Computed values

r2SCAN predicts that an O atom (bonded to 2 Ga and 1 Zn; 2.62 Å from the defect) at interstitial H (charge -1; as H on metal; nearest metals Zn at 1.6 Å, Ga at 2.4 Å, Ga at 2.6 Å, Zn at 3.3 Å and Zn at 3.4 Å) in amorphous InGaZnO4 (cooled at 270 K/ps) (remark: not checked against measurements; a learned potential made the glass; usually not the lowest form at this charge; includes a lasting rearrangement of the glass; without the cell's charged background, about 0.2 eV higher per unit of positive charge; with the core hole its sign may differ) has an initial-state ΔBE(O 1s) vs. the O mean in the defect-free film of 0.28 eV and a defect-induced initial-state shift in the O 1s binding energy of the same atom of 0.06 eV.
r2SCAN gives an O atom (bonded to 1 In and 3 Zn; 2.68 Å from the defect) at an O vacancy holding one H (charge +1; as H on metal; the missing O was bonded to 1 Ga and 3 Zn; nearest metals Ga at 1.7 Å, Zn at 2.1 Å, Zn at 2.1 Å, Zn at 2.3 Å and Ga at 3.0 Å) in a-InGaZnO (In:Ga:Zn = 1:3:2) (remark: not checked against measurements; a learned potential made the glass; without the cell's charged background, about 0.2 eV higher per unit of positive charge; with the core hole its sign may differ) an initial-state ΔBE(O 1s) vs. the O mean in the defect-free film of -0.27 eV and a defect-induced initial-state shift in the O 1s binding energy of the same atom of 0.45 eV.
r2SCAN gives an O atom (bonded to 1 Ga and 3 Zn; 3.06 Å from the defect) at interstitial H (charge -1; as H on metal; nearest metals Zn at 1.6 Å, Zn at 1.6 Å, In at 2.7 Å, Zn at 3.1 Å and Zn at 3.2 Å) in amorphous In-Ga-Zn oxide (In:Ga:Zn = 1:3:6) (remark: not checked against measurements; a learned potential made the glass; usually not the lowest form at this charge; includes a lasting rearrangement of the glass; without the cell's charged background, about 0.2 eV higher per unit of positive charge; with the core hole its sign may differ) an initial-state ΔBE(O 1s) vs. the O mean in the defect-free film of 0.21 eV and a defect-induced initial-state shift in the O 1s binding energy of the same atom of 0.12 eV.
r2SCAN predicts that an O atom (bonded to 2 In and 1 Ga; 2.56 Å from the defect) at an O vacancy holding one H (charge +1; as H on metal; the missing O was bonded to 2 In and 2 Ga; nearest metals Ga at 2.0 Å, In at 2.1 Å, Ga at 2.3 Å, In at 2.7 Å and Ga at 3.3 Å) in amorphous In-Ga-O with In:Ga = 3:1 (remark: not checked against measurements; a learned potential made the glass; without the cell's charged background, about 0.2 eV higher per unit of positive charge; with the core hole its sign may differ) has an initial-state ΔBE(O 1s) vs. the O mean in the defect-free film of 0.26 eV and a defect-induced initial-state shift in the O 1s binding energy of the same atom of 0.42 eV.
r2SCAN predicts that an O atom (bonded to 3 Ga; 3.64 Å from the defect) at an O vacancy (charge +2; the missing O was bonded to 3 Ga; nearest metals Ga at 2.6 Å, Ga at 2.8 Å, Ga at 2.8 Å, Ga at 3.0 Å and Ga at 3.2 Å) in amorphous Ga2O3 (remark: not checked against measurements; a learned potential made the glass; without the cell's charged background, about 0.2 eV higher per unit of positive charge; with the core hole its sign may differ) has an initial-state ΔBE(O 1s) vs. the O mean in the defect-free film of -0.42 eV and a defect-induced initial-state shift in the O 1s binding energy of the same atom of 0.00 eV.
r2SCAN gives an O atom (bonded to 3 In; 1.78 Å from the defect) at interstitial H (charge -1; as a hydroxyl; nearest metals Zn at 2.3 Å, Zn at 2.6 Å, Zn at 2.6 Å, In at 2.7 Å and Ga at 3.0 Å) in amorphous In-Ga-Zn oxide (In:Ga:Zn = 5:1:3) (remark: not checked against measurements; a learned potential made the glass; it may ionize in a larger cell; metals trap two of the electrons, and in HSE06 such forms are almost never as stable as charge +1; without the cell's charged background, about 0.2 eV higher per unit of positive charge; with the core hole its sign may differ) an initial-state ΔBE(O 1s) vs. the O mean in the defect-free film of -0.64 eV and a defect-induced initial-state shift in the O 1s binding energy of the same atom of 0.16 eV.
r2SCAN gives an O atom (bonded to 2 In and 2 Zn; 3.27 Å from the defect) at an O vacancy holding one H (charge -1; as H on metal; the missing O was bonded to 1 In and 3 Zn; nearest metals In at 1.4 Å, Zn at 1.8 Å, Zn at 2.1 Å, Zn at 2.7 Å and Zn at 3.3 Å) in amorphous In-Zn-O with In:Zn = 1:3 (remark: not checked against measurements; a learned potential made the glass; it may ionize in a larger cell; metals trap two of the electrons, and in HSE06 such forms are almost never as stable as charge +1; without the cell's charged background, about 0.2 eV higher per unit of positive charge; with the core hole its sign may differ) an initial-state ΔBE(O 1s) vs. the O mean in the defect-free film of -0.21 eV and a defect-induced initial-state shift in the O 1s binding energy of the same atom of -0.25 eV.
r2SCAN predicts that an O atom (bonded to 4 In; 3.10 Å from the defect) at interstitial H (charge -1; as H on metal; nearest metals In at 1.8 Å, In at 1.9 Å, Zn at 3.1 Å, In at 3.3 Å and Ga at 3.3 Å) in amorphous In-Ga-Zn oxide (In:Ga:Zn = 4:1:1) (remark: not checked against measurements; a learned potential made the glass; usually not the lowest form at this charge; without the cell's charged background, about 0.2 eV higher per unit of positive charge; with the core hole its sign may differ) has an initial-state ΔBE(O 1s) vs. the O mean in the defect-free film of 0.15 eV and a defect-induced initial-state shift in the O 1s binding energy of the same atom of 0.13 eV.
r2SCAN gives an O atom (neighbours Ga at 1.85 Å (which has 4 O), Zn at 1.95 Å (4 O), Zn at 2.05 Å (5 O), Zn at 2.07 Å (4 O); 2.57 Å from the defect) at interstitial H (charge -1; as H on metal; nearest metals Zn at 1.7 Å, Zn at 1.8 Å, In at 2.1 Å, In at 3.1 Å and In at 3.3 Å) in a-InGaZnO (In:Ga:Zn = 2:1:1) (remark: not checked against measurements; a learned potential made the glass; usually not the lowest form at this charge; without the cell's charged background, about 0.2 eV higher per unit of positive charge; with the core hole its sign may differ) an initial-state ΔBE(O 1s) vs. the O mean in the defect-free film of 0.10 eV and a defect-induced initial-state shift in the O 1s binding energy of the same atom of -0.43 eV.
r2SCAN gives an O atom (bonded to 3 Ga; 2.86 Å from the defect) at interstitial H (charge -1; as a hydroxyl; nearest metals Ga at 2.3 Å, Zn at 2.8 Å, Ga at 3.0 Å, Ga at 3.1 Å and Ga at 3.1 Å) in amorphous Ga-Zn oxide (Ga:Zn = 5:1) (remark: not checked against measurements; a learned potential made the glass; metals trap two of the electrons, and in HSE06 such forms are almost never as stable as charge +1; without the cell's charged background, about 0.2 eV higher per unit of positive charge; with the core hole its sign may differ) an initial-state ΔBE(O 1s) vs. the O mean in the defect-free film of -0.43 eV and a defect-induced initial-state shift in the O 1s binding energy of the same atom of -0.21 eV.
r2SCAN gives an O atom (bonded to 1 In and 2 Ga; 3.11 Å from the defect) at an O vacancy holding two H (charge 0; as two H on metals; the missing O was bonded to 1 In and 3 Zn; nearest metals Zn at 1.8 Å, In at 2.1 Å, Zn at 2.1 Å, Zn at 2.6 Å and Zn at 3.5 Å) in a-InGaZnO (In:Ga:Zn = 1:1:2) (remark: not checked against measurements; a learned potential made the glass; with the core hole its sign may differ) an initial-state ΔBE(O 1s) vs. the O mean in the defect-free film of 0.01 eV and a defect-induced initial-state shift in the O 1s binding energy of the same atom of 0.07 eV.
r2SCAN predicts that an O atom (bonded to 1 In, 1 Ga and 2 Zn; 2.90 Å from the defect) (the lower in shift of 2 such) at an O vacancy (charge 0; the missing O was bonded to 1 In, 1 Ga and 1 Zn; nearest metals Ga at 1.5 Å, Zn at 1.6 Å, In at 2.2 Å, Zn at 3.3 Å and Zn at 3.4 Å) in amorphous In-Ga-Zn oxide (In:Ga:Zn = 2:1:2) (remark: not checked against measurements; a learned potential made the glass; with the core hole its sign may differ) has an initial-state ΔBE(O 1s) vs. the O mean in the defect-free film of 0.13 eV and a defect-induced initial-state shift in the O 1s binding energy of the same atom of -0.10 eV.
r2SCAN predicts that an O atom (bonded to 3 In; 3.25 Å from the defect) at an O vacancy (charge 0; the missing O was bonded to 4 In; nearest metals In at 1.8 Å, In at 2.0 Å, In at 2.6 Å, In at 3.0 Å and In at 3.7 Å) in In2O3 in the amorphous state (remark: not checked against measurements; a learned potential made the glass; it may ionize in a larger cell; with the core hole its sign may differ) has an initial-state ΔBE(O 1s) vs. the O mean in the defect-free film of -0.33 eV and a defect-induced initial-state shift in the O 1s binding energy of the same atom of -0.05 eV.
r2SCAN gives an O atom (bonded to 2 In and 1 Zn; 2.79 Å from the defect) at interstitial H (charge -1; as H on metal; nearest metals Zn at 1.6 Å, Zn at 1.7 Å, In at 2.6 Å, In at 2.7 Å and In at 3.5 Å) in amorphous In-Ga-Zn oxide (In:Ga:Zn = 3:1:1) (remark: not checked against measurements; a learned potential made the glass; usually not the lowest form at this charge; includes a lasting rearrangement of the glass; without the cell's charged background, about 0.2 eV higher per unit of positive charge; with the core hole its sign may differ) an initial-state ΔBE(O 1s) vs. the O mean in the defect-free film of -0.17 eV and a defect-induced initial-state shift in the O 1s binding energy of the same atom of -0.06 eV.
r2SCAN predicts that an O atom (bonded to 2 In and 1 Ga; 2.57 Å from the defect) at an O vacancy holding two H (charge 0; as two H on metals; the missing O was bonded to 3 In and 1 Ga; nearest metals Ga at 1.9 Å, In at 2.2 Å, In at 2.3 Å, In at 2.5 Å and In at 3.4 Å) in amorphous In-Ga-O with In:Ga = 2:1 (remark: not checked against measurements; a learned potential made the glass; with the core hole its sign may differ) has an initial-state ΔBE(O 1s) vs. the O mean in the defect-free film of -0.32 eV and a defect-induced initial-state shift in the O 1s binding energy of the same atom of -0.20 eV.
r2SCAN gives an O atom (bonded to 4 In; 2.60 Å from the defect) at interstitial H (charge -1; as a hydroxyl; nearest metals Ga at 2.3 Å, In at 2.6 Å, In at 2.7 Å, Ga at 2.7 Å and In at 2.9 Å) in a-InGaZnO (In:Ga:Zn = 2:2:1) (remark: not checked against measurements; a learned potential made the glass; the structure isn't a minimum in HSE06; metals trap two of the electrons, and in HSE06 such forms are almost never as stable as charge +1; without the cell's charged background, about 0.2 eV higher per unit of positive charge; with the core hole its sign may differ) an initial-state ΔBE(O 1s) vs. the O mean in the defect-free film of -0.29 eV and a defect-induced initial-state shift in the O 1s binding energy of the same atom of -0.05 eV.
r2SCAN predicts that an O atom (bonded to 2 In and 2 Zn; 3.29 Å from the defect) at interstitial H (charge +1; as a hydroxyl; nearest metals Zn at 2.3 Å, Zn at 2.5 Å, In at 2.6 Å, Zn at 2.9 Å and In at 2.9 Å) in amorphous In-Zn-O with In:Zn = 1:1 (remark: not checked against measurements; a learned potential made the glass; without the cell's charged background, about 0.2 eV higher per unit of positive charge; with the core hole its sign may differ) has an initial-state ΔBE(O 1s) vs. the O mean in the defect-free film of 0.00 eV and a defect-induced initial-state shift in the O 1s binding energy of the same atom of 0.14 eV.
r2SCAN predicts that an O atom (bonded to 2 In and 1 Ga; 3.27 Å from the defect) at interstitial H (charge +1; as a hydroxyl; nearest metals In at 2.7 Å, In at 2.7 Å, In at 2.9 Å, Ga at 2.9 Å and In at 3.0 Å) in amorphous In-Ga-O with In:Ga = 1:1 (remark: not checked against measurements; a learned potential made the glass; without the cell's charged background, about 0.2 eV higher per unit of positive charge; with the core hole its sign may differ) has an initial-state ΔBE(O 1s) vs. the O mean in the defect-free film of -0.17 eV and a defect-induced initial-state shift in the O 1s binding energy of the same atom of 0.18 eV.
r2SCAN gives an O atom (bonded to 3 In; 3.57 Å from the defect) at an O vacancy holding one H (charge -1; as H on metal; the missing O was bonded to 2 In and 1 Ga; nearest metals In at 2.0 Å, In at 2.3 Å, Ga at 2.4 Å, Ga at 3.0 Å and Zn at 3.5 Å) in a-InGaZnO (In:Ga:Zn = 3:1:2) (remark: not checked against measurements; a learned potential made the glass; metals trap two of the electrons, and in HSE06 such forms are almost never as stable as charge +1; without the cell's charged background, about 0.2 eV higher per unit of positive charge; with the core hole its sign may differ) an initial-state ΔBE(O 1s) vs. the O mean in the defect-free film of -0.39 eV and a defect-induced initial-state shift in the O 1s binding energy of the same atom of 0.07 eV.
r2SCAN gives an O atom (bonded to 2 Ga and 1 Zn; 3.29 Å from the defect) at interstitial H (charge +1; as a hydroxyl; nearest metals Ga at 2.4 Å, Ga at 2.4 Å, Zn at 2.4 Å, Ga at 2.7 Å and Zn at 2.9 Å) in a-InGaZnO (In:Ga:Zn = 1:2:1) (remark: not checked against measurements; a learned potential made the glass; without the cell's charged background, about 0.2 eV higher per unit of positive charge; with the core hole its sign may differ) an initial-state ΔBE(O 1s) vs. the O mean in the defect-free film of -0.01 eV and a defect-induced initial-state shift in the O 1s binding energy of the same atom of 0.11 eV.
r2SCAN gives an O atom (neighbours Ga at 1.81 Å (which has 4 O), Zn at 1.90 Å (4 O), Zn at 1.91 Å (4 O); 3.33 Å from the defect) at an O vacancy holding one H (charge +1; as H on metal; the missing O was bonded to 3 In and 1 Zn; nearest metals In at 1.9 Å, Zn at 2.0 Å, In at 2.5 Å, In at 3.1 Å and Zn at 3.5 Å) in a-InGaZnO (In:Ga:Zn = 4:2:3) (remark: not checked against measurements; a learned potential made the glass; without the cell's charged background, about 0.2 eV higher per unit of positive charge; with the core hole its sign may differ) an initial-state ΔBE(O 1s) vs. the O mean in the defect-free film of -0.27 eV and a defect-induced initial-state shift in the O 1s binding energy of the same atom of -0.65 eV.
r2SCAN gives an O atom (bonded to 3 Zn; to 4 Zn without the defect; 3.37 Å from the defect) at an O vacancy holding one H (charge -1; as H on metal; the missing O was bonded to 4 Zn; nearest metals Zn at 1.8 Å, Zn at 1.9 Å, Zn at 2.4 Å, Zn at 2.6 Å and Zn at 3.2 Å) in amorphous In-Zn-O with In:Zn = 1:5 (remark: not checked against measurements; a learned potential made the glass; it may ionize in a larger cell; metals trap two of the electrons, and in HSE06 such forms are almost never as stable as charge +1; without the cell's charged background, about 0.2 eV higher per unit of positive charge; with the core hole its sign may differ) an initial-state ΔBE(O 1s) vs. the O mean in the defect-free film of -0.27 eV and a defect-induced initial-state shift in the O 1s binding energy of the same atom of -0.38 eV.
r2SCAN predicts that an O atom (bonded to 4 Zn; 3.57 Å from the defect) (the higher in shift of 2 such) at an O vacancy holding one H (charge -1; as H on metal; the missing O was bonded to 4 Zn; nearest metals Zn at 1.4 Å, Zn at 1.6 Å, Zn at 1.8 Å, Zn at 2.2 Å and Zn at 3.6 Å) in amorphous Ga-Zn-O with Ga:Zn = 1:5 (remark: not checked against measurements; a learned potential made the glass; metals trap two of the electrons, and in HSE06 such forms are almost never as stable as charge +1; without the cell's charged background, about 0.2 eV higher per unit of positive charge; with the core hole its sign may differ) has an initial-state ΔBE(O 1s) vs. the O mean in the defect-free film of 0.03 eV and a defect-induced initial-state shift in the O 1s binding energy of the same atom of -0.13 eV.
r2SCAN predicts that an O atom (bonded to 4 In; 2.77 Å from the defect) at an O vacancy (charge +2; the missing O was bonded to 3 In; nearest metals In at 1.7 Å, In at 2.3 Å, In at 2.4 Å, In at 3.1 Å and In at 3.3 Å) in a-InGaZnO (In:Ga:Zn = 10:1:1) (remark: not checked against measurements; a learned potential made the glass; includes a lasting rearrangement of the glass; without the cell's charged background, about 0.2 eV higher per unit of positive charge; with the core hole its sign may differ) has an initial-state ΔBE(O 1s) vs. the O mean in the defect-free film of -0.24 eV and a defect-induced initial-state shift in the O 1s binding energy of the same atom of -0.02 eV.
r2SCAN predicts that an O atom (bonded to 1 Ga and 3 Zn; 3.60 Å from the defect) at interstitial H (charge -1; as H on metal; nearest metals Zn at 1.6 Å, Zn at 1.8 Å, Ga at 2.8 Å, Ga at 2.9 Å and Ga at 3.1 Å) in amorphous Ga-Zn-O with Ga:Zn = 1:2 (remark: not checked against measurements; a learned potential made the glass; usually not the lowest form at this charge; without the cell's charged background, about 0.2 eV higher per unit of positive charge; with the core hole its sign may differ) has an initial-state ΔBE(O 1s) vs. the O mean in the defect-free film of -0.24 eV and a defect-induced initial-state shift in the O 1s binding energy of the same atom of -0.15 eV.